{"formula": "V_N–F complex near the Si₃N₄/polar GaN interface", "case": "1.4 Å into the amorphous Si3N4 from interface 2, the N face, (000-1), of GaN against Si3N4", "xc": "HISS", "remark": "one site in one model; shallow levels aren't counted", "stable charge with the Fermi level at the VBM of GaN [e]": 2, "stable charge with the Fermi level at the CBM of GaN [e]": 0.00}
{"formula": "amorphous In-Ga oxide (In:Ga = 2:1)", "case": "In atom (bonded to 6 O; 2.75 Å from the defect) at an O vacancy (charge +2; the missing O was bonded to 4 In; nearest metals In at 1.8 Å, In at 2.3 Å, In at 2.5 Å, In at 2.8 Å and Ga at 3.5 Å)", "xc": "HSE06 on r2SCAN geometries", "remark": "such values missed their lab check, which had only other elements; a learned potential made the glass; includes a lasting rearrangement of the glass", "quadrupole coupling C_Q of ¹¹⁵In [MHz]": 151}
{"formula": "atomic N on the Mo(111) surface", "case": "the most weakly bound atom of an adsorbed layer of 5.8 N atoms/nm² (3 per cell), with the others left on the surface, most stable site", "xc": "rev-vdW-DF2", "largest displacement of a host atom (in the cell, from all its N atoms together) [Å]": 0.21, "strain energy of the host lattice (in the cell, from all its N atoms together) [eV]": 0.62}
{"formula": "m-HfO₂", "case": "complex formed by an O self-interstitial and a H interstitial defect, net spin 1 μB at charge +2 and 0 μB at charge +1, in a metastable form at charge +2", "xc": "DD-r2SCAN", "remark": "the pair isn't bound at some charges; the carrier changes its orbital on the way; one charge is only metastable; the host also self-traps holes; from an extrapolated curve; such barriers missed their lab check, and real ones can be far lower", "classical capture barrier from the configuration-coordinate curves (hole capture at charge +1) [eV]": 0.09}
{"formula": "gas-phase abstraction Rh(CH3NC(CH3)NCH3)(CO)₂ + CH₃ → Rh(CH₃NC(CH₃)NCH₂)(CO)₂ + CH₄", "case": "Me-amd: N,N'-dimethylacetamidinate", "xc": "PW6B95-D3(BJ)//ωB97X-D3(BJ)", "remark": "the same calculation in ωB97M-V missed its lab check on transition metals' reaction enthalpies", "reaction enthalpy at 298 K [kJ/mol]": -89.9}
{"formula": "otherwise H-covered Si(111)", "case": "band of the symmetric Si-H stretch of SiH3 bonded to Si (2 modes per cell) at the reacting site after the step Si2H6(g) → SiH3* + SiH3* (at two neighbouring top atoms (bare Si and bare Si)), 1.2 nm² cell", "xc": "rev-vdW-DF2", "remark": "the product may have lower forms", "harmonic wavenumber (intensity-weighted mean) [cm-1]": 2127}
{"formula": "step HCl* → Cl* + H* on the Al-terminated RuAl(100) surface with a Cl precoverage of 5.6 nm⁻²", "case": "1.07 nm² cell", "xc": "harmonic transition-state theory on optB88-vdW//rev-vdW-DF2", "remark": "the same calculation in rev-vdW-DF2 missed its lab check on clean surfaces' barriers; the search may have missed a lower arrangement of the layer; any barrier to entering the layer is left out", "log10 of the reaction probability per collision from the gas (300 °C, if the layer doesn't block it)": 0.0}
{"formula": "Ga-Zn-O in the amorphous phase (Ga:Zn at. ratio 1:2)", "case": "O atom (bonded to 2 Ga and 1 Zn at 1.87 to 2.04 Å), defect-free, quenched sample 3", "xc": "LAK on r2SCAN geometries", "remark": "such values missed their lab check; a learned potential made the glass", "quadrupole coupling C_Q of ¹⁷O [MHz]": 4.35}